First-principles data

When monoclinic CuOF [C2/m] is calculated with r²SCAN+D3(BJ), the ΔHf is -0.83 eV atom⁻¹.

When trigonal Cd2PbS3 [P-3m1] (on the lattice of Mg2PbS3) is calculated with SCAN, the hole effective mass mh* harmonically averaged over directions is 0.479 m_0.

When orthorhombic Zr2CoNi [Amm2] is calculated with EAM (force field) (remark: doubtful: it relaxed to a cell whose proportions differ from the given one's by over 8%), the cell volume per atom is 16.0 A^3/atom.

We ran DFT-PBEsol on hexagonal RbPbBi [P63mc] (+2% biaxial strain in the (11-20) plane) (remark: doubtful: the gap is so narrow that the bands may be crossed or inverted) and found that its calculated VBM–CBM gap is 0.11 eV.

We ran rev-vdW-DF2 on trigonal VTaCTe2 [P3m1] (remark: doubtful: it includes the strain energy of another functional's geometry) and found that its ΔHf is -0.43 eV atom⁻¹.

When triclinic C2Cl16Si6 [P-1] (at 3 GPa) is calculated with HSE06+D3 (remark: doubtful), the hole effective mass mh* harmonically averaged over directions is 2.537 m_0.

When orthorhombic NaCuS [Cmcm] is calculated with DFT-PBEsol, the hole effective mass mh* harmonically averaged over directions is 0.174 m_0.

When Nb3SnS6 [P6322] is calculated with MACE-MPA-0 (machine-learned potential), the ΔHf is -1.05 eV atom⁻¹.